Calculated properties

We ran r²SCAN+rVV10 on TiCl4 adsorbed on clean TiN(100) (slab cell with a surface area of 1.16 nm²) and found that its shortest adsorbate–surface Ti–N distance (Ti of the adsorbate, N of the surface) is 1.95 Å, its shortest adsorbate–surface Cl–Ti distance (Cl of the adsorbate, Ti of the surface) is 2.50 Å, its largest Ti-Cl bond stretch on adsorption is 10 % and its net Bader charge of the adsorbed molecule is -0.97 e.